DFT results

compound  symmetry  theory  remark  highest optical phonon frequency at Γ [cm-1]
BaTe₃O₇  P2₁/c, monoclinic  r2SCAN  without LO-TO splitting  787
Ni3Sn-type LaAl3  P63/mmc  r2SCAN  without LO-TO splitting  330